Computed values

HSE gives the MoNi2Ti3 (110) surface (space group P4/mmm) (4.4 Å thick film) (remark: doubtful) a D(E) averaged from about 0.2 eV below to about 0.2 eV above E_F of 0.733 states/eV per atom.
HSE predicts that the Ir4Ru (110) surface (space group I4/m) (17.1 Å thick film) has a D(E) averaged from about 0.2 eV below to about 0.2 eV above E_F of 0.773 states/eV per atom.
GGA-PBEsol gives the Rh3Ru (0001) surface (space group P6_3/mmc) (6.5 Å thick film) (remark: doubtful) a D(E) averaged from about 0.2 eV below to about 0.2 eV above E_F of 1.941 states/eV per atom.
r²SCAN predicts that a slab cut parallel to the (100) plane of AlCaPt (slab thickness of about 7 Å) has a D(E) averaged from about 0.2 eV below to about 0.2 eV above E_F of 0.680 states/eV per atom.